| formula | system | method | remark | result |
|---|---|---|---|---|
| amorphous Ga2O3 | Ga atom (with a share of the trapped electrons; neighbours O at 1.87, 1.94 and 1.98 Å; nearest metal Ga at 2.43 Å; 1.41 Å from the defect) at an O vacancy (charge 0; the missing O was bonded to 3 Ga; nearest metals Ga at 1.4 Å, Ga at 1.6 Å, Ga at 2.3 Å, Ga at 3.1 Å and Ga at 3.6 Å) | LAK on r2SCAN geometries | such values missed their lab check; a learned potential made the glass; the sign means little, as η is near 1 | C_Q(⁷¹Ga) 18.8 MHz; asymmetry parameter of the nuclear quadrupole interaction 0.92 |
| outward migration of atomic nitrogen at the aluminum-terminated (100) surface of NiAl | 1.5 N atoms/nm², from the lowest-energy site at a depth of 2.15–4.3 Å to the lowest-energy site within 2.15 Å below the surface | RPBE + harmonic transition-state theory on rescaled rev-vdW-DF2 geometries and vibrations | not checked against measurements; run without spin, though it may be magnetic | log₁₀ rate constant (s⁻¹) at 200 °C 9.7; log₁₀ rate constant (s⁻¹) at 300 °C 10.3; log₁₀ rate constant (s⁻¹) at 400 °C 10.7 |
| (101) surface of α-cristobalite SiO$_2$ with a single-silanol density of 4.9 nm⁻² | surface O atom (bonded to H and Si, and to In of the adsorbate; donating an H bond to O; 0.1 Å below the adsorbate-free surface's top heavy atom) beside the adsorbed product of the step O-InCl2* + Sb(SiMe3)3 → O-InCl(Sb(SiMe3)2)* + SiMe3Cl (earlier: InCl3 monomer binds at O-H and loses Cl as HCl), surface concentration Γ = 0.61 nm⁻² | r2SCAN ΔSCF on r2SCAN+rVV10 geometries | its lab check passed, but had no case like this; the product may have lower forms | initial-state term of ΔE$_B$(O 1s) relative to the substrate line 1.29 eV |
| amorphous In-Zn oxide (In:Zn = 1:2) | Zn atom (bonded to 4 O at 1.95 to 2.00 Å), defect-free, quenched sample 3 | r2SCAN with semicore states | such values missed their lab check; a learned potential made the glass | C_Q(⁶⁷Zn) -20.0 MHz |
| non-crystalline In–Ga–Zn oxide with [In]:[Ga]:[Zn] = 3:2:1 | In atom (with a share of the trapped electrons; neighbours O at 2.10, 2.16 and 2.22 Å; nearest metal In at 2.90 Å; 1.87 Å from the defect) at an O vacancy (charge 0; the missing O was bonded to 3 In; nearest metals In at 1.9 Å, In at 1.9 Å, In at 2.5 Å, In at 3.0 Å and Ga at 3.4 Å) | r2SCAN | not checked against measurements; a learned potential made the glass; with the core hole its sign may differ | initial-state In 1s binding energy relative to the average for indium in the defect-free film 0.50 eV; initial-state contribution to the In 1s binding energy shift, referenced to the same atom with no defect present 0.26 eV |
| missing oxygen atom in amorphous Ga-Zn oxide with an Ga-to-Zn atomic ratio of 1:1 | averaged over 5 sites, each O site surrounded by 2 Ga + 2 Zn, Fermi level at the conduction band minimum, referenced to ½O$_2$ | HSE06 | a learned potential made the glass; not checked against measurements | formation energy in charge state +2 4.61 eV |
| a-InGaO (In:Ga = 1:1) | 11 non-hydroxyl O atoms (those within 4 Å of the defect) at interstitial H (charge +1; as a hydroxyl; nearest metals In at 2.5 Å, In at 2.6 Å, In at 2.7 Å, Ga at 2.8 Å and Ga at 2.8 Å) | r2SCAN | not checked against measurements; a learned potential made the glass; includes a lasting rearrangement of the glass; without the cell's charged background, about 0.2 eV higher per unit of positive charge | initial-state contribution to the mean oxygen 1s binding-energy shift from the same atoms in the absence of the defect 0.07 eV |
| thermal ALD of CoSi on Co/Si-terminated CoSi(100) from CoCp2, then SiH2Cl2 | doses: 10 Pa for 2 s then 100 Pa for 10 s, with 5 s purges | a mean-field microkinetic model on optB88-vdW//rev-vdW-DF2 (worse than guessing on published processes) | this model missed its lab check; growth from the precursor alone may be false; the model has no sink for the precursor's carbon, so any that stays limits growth; some by-products' volatility is assumed; no growth of CoSi, with solid SiC favoured; that may be false, as this functional puts deposition too far uphill | net growth per cycle (GPC) of Co at 100 °C 0.00 atoms/nm²; net growth per cycle (GPC) of Si at 100 °C 0.00 atoms/nm² |
| C-type Y$_2$O$_3$ | sulfur atom occupying an oxygen lattice site complexed with the oxygen vacancy (SO–VO), in the most stable geometry along its diffusion pathway | HSE06 | a rival form or path lies close; not checked against measurements | V$_{rel}$ (q = +2, E$_F$ = VBM) 10.9 Å³; ΔV$_{rel}$ (q = +2, E$_F$ = E$_C$) 20.1 Å³ |
| the gas-phase dissociation Co(MeCp)(chd) → Co(chd) + MeCp | chd: 1,3-cyclohexadiene | r2SCAN-D4//ωB97X-D3(BJ) | not checked against measurements; the double hybrid and the other functionals disagree; a ground state's spin is unsure | energy required to break the bond at T = 0 K 4.49 eV |
| amorphous Ga-Zn oxide (Ga:Zn = 2:1) | Ga atom (neighbours O at 1.83, 1.85, 1.96 and 1.99 Å; nearest metal Zn at 2.68 Å; 2.74 Å from the defect) at an O vacancy (charge +2; the missing O was bonded to 3 Ga; nearest metals Ga at 2.7 Å, Ga at 2.7 Å, Ga at 3.3 Å, Zn at 3.3 Å and Ga at 3.3 Å) | r2SCAN | not checked against measurements; a learned potential made the glass; without the cell's charged background, about 0.2 eV higher per unit of positive charge; with the core hole its sign may differ | initial-state Ga 1s binding energy relative to the average for gallium in the defect-free film 0.57 eV; initial-state contribution to the Ga 1s binding energy shift, referenced to the same atom with no defect present 0.49 eV |
| amorphous In-Ga-Zn oxide (In:Ga:Zn = 2:3:1) | metal atom (of those within 4 Å) whose 1s level changes most at interstitial H (charge +1) | r2SCAN | such values missed their lab check, which had only other elements; a learned potential made the glass; some sites aren't minima in HSE06; some sites include a lasting rearrangement of the glass | mean absolute nuclear quadrupole coupling constant C_Q of indium-115 across 12 sites where that atom is indium 219 MHz; minimum magnitude of the ¹¹⁵In quadrupolar coupling constant C_Q over 12 In sites 83 MHz; largest ¹¹⁵In NMR quadrupolar coupling magnitude C_Q among 12 sites where the atom in question is indium 498 MHz; ¹¹⁵In C_Q magnitude std. dev. (1σ, 12 In sites) 116 MHz; mean abs(C_Q) of ¹¹⁵In bonded to 5 O (3 sites) 362 MHz; mean abs(C_Q) of ¹¹⁵In bonded to 6 O (8 sites) 165 MHz |